Computed values

Q: What does r2SCAN give for Y2Pd3CuSn4 (P-4m2)?
A: The interband ε2 (3 eV) is 11 and the interband ε2 (5 eV) is 7.6.